Computed values

Q: What does PBE0-D4//rev-vdW-DF2 give for the sublimation In2(hmds)4Cl2(s) → In2(hmds)4Cl2(g) (P-1 molecular crystal with 2 formula units in the primitive unit cell) (remark: the same calculation in rev-vdW-DF2 missed its lab check on differences between like compounds)?
A: The vibrationless sublimation energy Δ_subE at 0 K is 156.3 kJ mol⁻¹, the sublimation enthalpy at 298 K, estimated as the static lattice energy magnitude minus 2RT is 151.3 kJ mol⁻¹ and the D4 vdW part of the vibrationless sublimation energy is 198.8 kJ mol⁻¹.

Task: estimate the r2SCAN with HSE06 band edges result for the oxygen interstitial (O_i) in ordered In0.125Al0.875N (space group Cm) (chemically ordered alloy) (remark: a lower state may be missing).
Answer: relaxation energy for electron capture in charge state +1 1.21 eV, avg. phonon energy (e⁻ capture at q = +1) 82 meV, Huang–Rhys factor S (lower bound, electron capture, q = +1) 14.7 and classical barrier for nonradiative electron capture in the +1 charge state 1.05 eV

Q: What does PBEsol give for the band of the bend of OH bonded to two Hf (the 5th highest in wavenumber of 5 such; one mode per cell) at the reacting site after the step O-H* + TiCl4 → O-TiCl3* + HCl on (-111) facet of monoclinic HfO2 hydroxylated to 2.3 terminal and 2.3 bridging OH sites per nm² (cell area 1.3 nm²) (remark: such values missed their lab check in r2SCAN+rVV10; the product may have lower forms)?
A: The harmonic normal-mode frequency is 690 cm-1.

Task: estimate the r2SCAN result for oxygen interstitial near the interface between orthorhombic Hf0.5Zr0.5O2(100) and amorphous SiO2 (0.4 Å into the orthorhombic Hf0.5Zr0.5O2 from interface 2, bonded to 1 Hf + 1 Si + 1 Zr at charge +2, bonded to 1 Hf + 1 Si + 1 Zr at charge -2, Fermi level at the VBM of orthorhombic Hf0.5Zr0.5O2, against O2 molecules) (remark: one site in one model; its rebonding leaves an atom further out short of a bond; the defect moves or rebonds away from this site; its depth differs with its charge; not checked against measurements).
Answer: ΔEf, charge state +2 -0.68 eV

Q: What does RPBE on r2SCAN geometries give for iridium substituting for silicon (Ir_Si) in trimolybdenum silicide (space group Pm-3n) (rich limits from the elemental reference phases or the onset of spontaneous vacancy formation, neglecting secondary compound phases) (remark: not checked against measurements)?
A: The defect formation energy of dissolved Ir, Mo-rich chemical potentials, bulk Ir reference is -0.24 eV and the defect formation energy of dissolved Ir, Si-rich chemical potentials, bulk Ir reference is 0.99 eV.

Task: estimate the r2SCAN result for an O atom (bonded to 2 In and 1 Ga; 3.96 Å from the defect) at an O vacancy with one H 3.4 Å away (charge -1; as H on metal; the missing O was bonded to 3 In and 1 Ga; the metals nearest to the vacant site are In at 1.5 Å, In at 2.0 Å, Ga at 2.2 Å, In at 3.3 Å and Ga at 3.6 Å) in a-InGaO (In:Ga = 1:1) (remark: not checked against measurements; a learned potential made the glass; metals trap two of the electrons, and in HSE06 such forms are almost never as stable as charge +1; without the cell's charged background, about 0.2 eV higher per unit of positive charge; with the core hole its sign may differ).
Answer: initial-state chemical shift of the O 1s binding energy from its mean in the defect-free film -0.15 eV and initial-state chemical shift of the O 1s XPS binding energy from the same atom's defect-free value -0.25 eV

Task: estimate the DD-PBE0 on HSE06 geometries result for Hf on Al's site next to interstitial H in theta-Al2O3 (space group C2/m) (charge +1, spin 1/2, on the Al site with 6 O at a mean 1.93 Å, about Cs symmetry, nucleus: O with 2 Al at 1.77 to 1.82 Å and 1 Hf at 2.02 Å, 2.4 Å from the atom with the most spin, mean of 2 alike) (remark: this charge is never the stable one).
Answer: isotropic ¹⁷O hyperfine constant A_iso -44.1 MHz, ¹⁷O anisotropic hfi parameter (A∥ − a)/2 -9.87 MHz, ¹⁷O nuclear quadrupole coupling e²Qq/h -1.83 MHz and N↑ − N↓ in the atom's Voronoi cell 0.066 electrons

Task: estimate the r2SCAN+rVV10 result for the F-decorated V_O near the interface of amorphous Al2O3 on SnO(001) (1.1 angstroms inside the Al2O3 (amorphous) from interface 1) (remark: one site in one model; not checked against measurements).
Answer: Eb(F) at constant q = +1 (vs. free F atom, Eb > 0 means bound) 7.59 eV, binding energy (BE) relative to gas-phase atomic F (EF − E_VBM = 0 in SnO, positive means bound) 6.90 eV, binding energy with respect to free atomic fluorine for a mid-gap Fermi level in SnO (positive means favourable) 6.90 eV and binding energy with respect to free atomic fluorine for a Fermi level at the SnO conduction-band edge (positive means favourable) 6.90 eV